DFT results

Within HSE, NiB4 (space group R-3m) (-1% biaxial strain in the (0001) plane) is found to have a frequency of the lowest Γ-point optical mode (negative values denote imaginary frequencies) of 290.2 cm-1.

Within HSE, YCuIn5 (space group No. 123) is found to have a frequency of the lowest Γ-point optical mode (negative values denote imaginary frequencies) of 63.93 cm-1.